Simulation summary

| Crystal | System | Theory | Remark | Site-averaged Nb polar displacement δ$_{a}$ [Å] | Average polar displacement of Nb along b [Å] | Mean polar displacement Δ_Nb along c [Å] |
|---|---|---|---|---|---|---|
| perovskite KNbO3 | (001) film at -3% biaxial strain, space group P4mm, pseudocubic axes a ≤ b | DFT-PBEsol | not checked against measurements | 0.000 | 0.000 | 0.256 |